Simulation summary

## O vacancy with added F near the amorphous HfO2/amorphous InGaZn4O7 interface, within non-crystalline HfO2, 5.4 Å from interface no. 1
HSE06 results
remark: one site in one model; the defect moves or rebonds away from this site; a lower structure may be missing; not checked against measurements
binding energy relative to interstitial F 4.1 Å into amorphous HfO2, bound positive, Fermi level at the amorphous InGaZn4O7 valence band edge: 0.02 eV
E_b (positive if bound) vs. interstitial F 4.1 Å into amorphous HfO2, E_F at mid-gap of amorphous InGaZn4O7: 0.02 eV